We ran DFT-r2SCAN on BaTi2O5 (100) [Pnma, #62] (top layer Ba, then O and O) and found that its outer atoms move out from slab middle (Ba) is -0.53 Å.